Within PBE, the (110) surface of CsKMnH6 [F-43m] (6.0 Å film) is found to have an ionization energy of 4.9 eV.
Within r2SCAN, a (10-10)-cut slab of CdO (approximately 12 Å thick, with Mg on the outermost Cd sites) is found to have an ionization energy of 5.3 eV.
Within r2SCAN, a (100) film of GaAl2As3 (about 8 Å thick ({110} on the underlying cubic axes), with P for the outermost As) is found to have an ionization energy of 5.7 eV.
The (010) surface of Al3PAsSb [Imm2] (4.1 Å film) was studied in HSE06, where its ionization energy equals 5.5 eV.
the Mg5ZnO6 (100) surface [C2/m, No. 12] (12.7 Å slab) was studied in PBEsol, where its ionization energy equals 5.1 eV.
the T2-MgAl2C2 (10-11) surface (7.9 Å slab) was studied in PBE, where its ionization energy equals 3.6 eV.
Within r2SCAN, the ordered Ga0.25Al0.75As (010) surface [Cm, No. 8] (6.0 Å slab) is found to have an ionization energy of 5.7 eV.
Within r2SCAN+D3(BJ), a nanosheet of ordered In0.5Ga0.5Se [Cm, No. 8] (4 monolayers) (remark: doubtful) is found to have an ionization energy of 5.3 eV.
Within rev-vdW-DF2, a nanosheet of GeI2 [R-3m, No. 166] (2 monolayers) is found to have an ionization energy of 6.0 eV.
Within PBE, a nanosheet of ordered BiSbSe0.5S0.5Te2 (remark: doubtful) is found to have an ionization energy of 4.1 eV.
the polar orthorhombic ZrO2 (100) surface (10.5 Å slab) was studied in RPBE, where its ionization energy equals 7.1 eV.
the CuPt-type In0.5Ga0.5As (11-20) surface (4.2 Å slab) was studied in PBE, where its ionization energy equals 5.1 eV.
A (110)-cut slab of MgO (thickness t ≈ 10 Å) was studied in PBEsol, where its ionization energy equals 4.7 eV.
The (110) surface of zinc-blende InSb [F-43m] (9.2 Å film) was studied in HSE03, where its ionization energy equals 4.8 eV. Experimentally, it has an ionisation energy of 4.77 eV (single crystal, (110) face, 300 K, p-type, 5e14 cm-3, photoelectric emission).
the ordered Mg0.25Zn0.75S0.5Se0.5 (11-20) surface [P3m1, No. 156] (6.0 Å slab) was studied in PBEsol+D3(BJ), where its ionization energy equals 6.0 eV.
A nanosheet of HfSSe [P2_1/m, No. 11] (1 layer thick) was studied in PBE+D3(BJ), where its ionization energy equals 5.8 eV.
the Ga2AlP2As (010) surface [Imm2, No. 44] (3.9 Å slab) was studied in PBE0@PBE, where its ionization energy equals 6.3 eV.
the InGaAlAs3 (11-20) surface [P3m1, No. 156] (8.2 Å slab) was studied in HSE06@PBE, where its ionization energy equals 5.5 eV.
the ordered Cd0.5Zn0.5Te (11-20) surface [P3m1, No. 156] (4.5 Å slab) was studied in PBE+D3, where its ionization energy equals 5.5 eV.
A nanosheet of BiTeCl [P6_3mc, No. 186] (1 layer thick) was studied in PBE+D3 (remark: doubtful), where its ionization energy equals 5.9 eV.
Within PBEsol, the rutile-type SiO2 (100) surface (10.5 Å slab) is found to have an ionization energy of 8.6 eV. Experimentally, SiO2 (amorphous) has an ionisation energy of 9.4 eV.
Within r2SCAN+rVV10, a nanosheet of rhombohedral Bi2Se3 (2 monolayers) is found to have an ionization energy of 5.8 eV.
the Li3AgCl3Br (100) surface [I4mm, No. 107] (7.8 Å slab) was studied in HSE06@PBE, where its ionization energy equals 7.1 eV.
Within PBE+D3, a nanosheet of CdCl2 [R-3m, No. 166] (5 monolayers) is found to have an ionization energy of 7.9 eV.
Within PBE+D3, a (001)-oriented surface of strontianite (SrCO3) [Pnma, No. 62] (17.0 Å slab) is found to have an ionization energy of 4.1 eV.
Within PW91, the GaAlNAs (11-20) surface [P3m1, No. 156] (5.4 Å slab) is found to have an ionization energy of 5.0 eV.
the ZnSiN2 (11-20) surface [P3m1, No. 156] (7.7 Å slab) was studied in PBEsol, where its ionization energy equals 5.2 eV.
Within PBEsol, the TlNaF2 (11-20) surface [R-3m, No. 166] (5.2 Å slab) is found to have an ionization energy of 4.9 eV.
A nanosheet of ordered Bi2Te1.5Se1.5 was studied in RPBE+D3, where its ionization energy equals 5.6 eV.
Within HSE03, a nanosheet of CdI2-type SnSe2 (4 monolayers) is found to have an ionization energy of 6.3 eV.
the ordered Zr0.5Ti0.5O2 (001) surface [P2_1, No. 4] (10.1 Å slab) was studied in vdW-DF-cx, where its ionization energy equals 4.2 eV.
A sheet of WMo2S3Se3 [Cm] (2 layers) was studied in PBE+D3(BJ) (remark: doubtful), where its ionization energy equals 5.3 eV.